Computed values

r2SCAN+rVV10 predicts that a shorted capacitor of polar (Pca21) Hf0.5Zr0.5O2 (001) between Ti-ended TiN(111) electrodes (8 cation planes thick, ordered alloy, rock-salt TiN strained to fit the film, abrupt single-domain model, polarization counted from cubic fluorite, with Mo in place of the metal of the electrode's first plane at its top interface, polarized toward the top interface, planes counted from the interface that the polarization points away from) (remark: not checked against measurements) has a layer-resolved density of states at EF for cation layer 1 of 0.18 per eV per cation, a layer-resolved density of states at EF for cation layer 2 of 0.0073 per eV per cation, a layer-resolved density of states at EF for cation layer 3 of 0.00078 per eV per cation, a layer-resolved density of states at EF for cation layer 4 of 6.3e-05 per eV per cation, a layer-resolved density of states at EF for cation layer 5 of 3.3e-05 per eV per cation and a layer-resolved density of states at EF for cation layer 6 of 0.00030 per eV per cation. r2SCAN+rVV10 gives a shorted capacitor of polar (Pca21) ZrO2 (111) between Ru(0001) electrodes (6 cation planes thick, hcp Ru strained to fit the film, abrupt single-domain model, polarization counted from cubic fluorite, with 1/2 O removed and 1/2 F added for each outermost cation at its top interface, polarized away from the top interface, planes counted from the interface that the polarization points away from) (remark: not checked against measurements) a layer-resolved density of states at EF for cation layer 1 of 0.099 per eV per cation, a layer-resolved density of states at EF for cation layer 2 of 0.0053 per eV per cation, a layer-resolved density of states at EF for cation layer 3 of 0.00032 per eV per cation, a layer-resolved density of states at EF for cation layer 4 of 0.00034 per eV per cation, a layer-resolved density of states at EF for cation layer 5 of 0.0059 per eV per cation and a layer-resolved density of states at EF for cation layer 6 of 0.12 per eV per cation. r2SCAN+rVV10 predicts that a ferroelectric o-phase (Pca21) Hf0.5Zr0.5O2 (001) layer between two grounded Mo (110) contacts (8 cation planes thick, ordered alloy, bcc Mo strained to fit the film, abrupt single-domain model, polarization counted from cubic fluorite, polarized from bottom to top, with one added H atom in the bottom electrode, one per 79 Å², neutral cell, planes counted from the interface that the polarization points away from) (remark: not checked against measurements) has a layer-resolved density of states at EF for cation layer 1 of 0.079 per eV per cation, a layer-resolved density of states at EF for cation layer 2 of 0.0052 per eV per cation, a layer-resolved density of states at EF for cation layer 3 of 0.00028 per eV per cation, a layer-resolved density of states at EF for cation layer 4 of 2.2e-05 per eV per cation, a layer-resolved density of states at EF for cation layer 5 of 4.7e-05 per eV per cation and a layer-resolved density of states at EF for cation layer 6 of 0.00062 per eV per cation. r2SCAN+rVV10 predicts that a shorted FeCAP made of (001)-oriented Pca21 Hf0.5Zr0.5O2 and (111)-oriented, tantalum-terminated TaN electrodes (8 cation planes thick, ordered alloy, rock-salt TaN strained to fit the film, abrupt single-domain model, polarization counted from cubic fluorite, with 1/2 N added for each outermost cation at its top interface, polarized toward the top interface, planes counted from the interface that the polarization points away from) (remark: not checked against measurements; an electrode reconstructed; the film became distorted at an interface) has a layer-resolved density of states at EF for cation layer 1 of 0.28 per eV per cation, a layer-resolved density of states at EF for cation layer 2 of 0.015 per eV per cation, a layer-resolved density of states at EF for cation layer 3 of 0.0016 per eV per cation, a layer-resolved density of states at EF for cation layer 4 of 0.00020 per eV per cation, a layer-resolved density of states at EF for cation layer 5 of 0.00066 per eV per cation and a layer-resolved density of states at EF for cation layer 6 of 0.017 per eV per cation. r2SCAN+rVV10 predicts that a shorted FeCAP made of (001)-oriented Pca21 Hf0.5Zr0.5O2 and (100)-oriented, oxygen-terminated IrO2 electrodes (8 cation planes thick, ordered alloy, rutile IrO2 strained to fit the film, abrupt single-domain model, polarization counted from cubic fluorite, with 1/2 O removed for each outermost cation at its top interface, polarized away from the top interface, planes counted from the interface that the polarization points away from) (remark: not checked against measurements) has a layer-resolved density of states at EF for cation layer 1 of 0.053 per eV per cation, a layer-resolved density of states at EF for cation layer 2 of 0.0028 per eV per cation, a layer-resolved density of states at EF for cation layer 3 of 0.00018 per eV per cation, a layer-resolved density of states at EF for cation layer 4 of 1.4e-05 per eV per cation, a layer-resolved density of states at EF for cation layer 5 of 1.3e-05 per eV per cation and a layer-resolved density of states at EF for cation layer 6 of 0.00016 per eV per cation.